formula, system, method, remark, result
"fluorinated rutile TiO2(110), with 5.2 terminal F and 5.2 bridging F per nm²", "surface Ti atom (bonded to 4 O and 2 F, and to O of the adsorbate; 1.5 Å below the adsorbate-free surface's top heavy atom) beside intact adsorbed MeOH, coverage 0.87 per nm²", r2SCAN ΔSCF on r2SCAN+rVV10 geometries, "its lab check passed, but had no case like this; one of several forms of this termination; the surface is metastable, as it has a lower form; its calibration, in a metal, may not carry over; less sure, as electrons probably drifted into a level that the hole pulls down; functionals disagree widely; less sure for a transition metal in a compound", BE(Ti 2p3/2) relative to E_vac of the surface prior to adsorption (single-line experimental calibration) 465.84 eV
"TiSi2(001) (Strukturbericht C54, clean surface)", "surface Ti atom (bonded to 7 Si, and to O and C of the adsorbate; level with the adsorbate-free surface's top heavy atom; one of 2 alike) beside intact adsorbed dicobalt hexacarbonyl tert-butylacetylene, coverage 0.64 per nm²", RPBE ΔSCF on r2SCAN+rVV10 geometries, "its lab check passed, but had no case like this; the thin slab distorts; the surface is metastable, as it has a lower form; partly dissociated, with a bond stretched by over 18%; its calibration, in a metal, may not carry over", BE(Ti 2p3/2) relative to the Fermi edge with single-line experimental calibration 454.01 eV
pristine Ti(0001), "surface Ti atom (bonded to 9 Ti, and to 3 C of the adsorbate; 0.2 Å above the adsorbate-free surface's top heavy atom) beside reacted acetylacetone (enol) (split into C5H7O (on Ti), O (on Ti) and H (on Ti)), coverage 0.84 per nm²", RPBE ΔSCF on r2SCAN+rVV10 geometries, "its lab check passed, but had no case like this; other products may be lower", BE(Ti 2p3/2) relative to the Fermi edge with single-line experimental calibration 453.75 eV; XPS chemical shift of Ti 2p3/2 from the substrate component 0.01 eV
bare TiN(100) surface, "surface Ti atom (bonded to 5 N, and to N of the adsorbate; 0.2 Å above the adsorbate-free surface's top heavy atom) beside the adsorbed product of the step Zr(NEtMe)4 → Zr(NEtMe)3* + NEtMe*, coverage 0.86 per nm²", RPBE ΔSCF on r2SCAN+rVV10 geometries, "its lab check passed, but had no case like this; its calibration, in a metal, may not carry over; the product may have lower forms", BE(Ti 2p3/2) relative to the Fermi edge with single-line experimental calibration 455.19 eV
monoclinic HfO2(010) sandwiched between TiN(001) electrodes, "Ti atom (bonded to 4 N at 2.00 to 2.09 Å, 1 F at 2.27 Å and 1 O at 2.29 Å; bonded to the added F; in the electrode's outer plane) at F on N's site (in the electrode's outer plane) in a stack", r2SCAN ΔSCF, "atoms' shifts narrowly missed their lab check; one small model of the interface; the stack has a lower, rebuilt form", "Ti 2p3/2 XPS peak position in binding energy (E_F = 0, calibrated to one measured peak) 454.85 eV; Ti 2p binding energy shift with respect to the average peak position within the electrode without the defect -0.25 eV"